α-cristobalite SiO2(101) with 4.9 single silanols per nm², reaction O-AlMe2* + H2 → O-AlHMe* + CH4 (co-reactant's ligand exchange; following O-H* + AlMe3 → O-AlMe2* + CH4; the grafted Al is bonded to one O and one OH of the surface), 1.63 nm² cell by transition-state theory on rev-vdW-DF2//r2SCAN+rVV10 (remark: r2SCAN+rVV10 missed its lab check on barriers) → log10 of the gas-surface reaction rate per available site (s⁻¹) at a reactant partial pressure of 1 Torr and 100 °C -17.7, log10 of the gas-surface reaction rate per available site (s⁻¹) at a reactant partial pressure of 1 Torr and 200 °C -12.9, log10 of the gas-surface reaction rate per available site (s⁻¹) at a reactant partial pressure of 1 Torr and 300 °C -9.8, log10 of the gas-surface reaction rate per available site (s⁻¹) at a reactant partial pressure of 1 Torr and 400 °C -7.6
H-covered Ge(110), reaction GeH3SiH3(g) + H* → GeH3* + SiH4(g) (exchange with a surface group; the molecule's Ge atom gives one of its own H atoms to the leaving group, and takes the surface's) at a surface Ge atom, 1.36 nm² cell by transition-state theory on ωB97M-V//r2SCAN+rVV10 with a CCSD(T) cluster correction (remark: not checked against measurements) → log10 of the rate in s⁻¹ per unoccupied site for gas-phase reactant at 1 Torr crossing the barrier at 300 °C -8.9, log10 of the rate in s⁻¹ per unoccupied site for gas-phase reactant at 1 Torr crossing the barrier at 400 °C -7.1, log10 of the rate in s⁻¹ per unoccupied site for gas-phase reactant at 1 Torr crossing the barrier at 500 °C -5.8, log10(k/s⁻¹) from the adsorbed state at 300 °C -0.7, log10(k/s⁻¹) from the adsorbed state at 400 °C 1.3, log10(k/s⁻¹) from the adsorbed state at 500 °C 2.8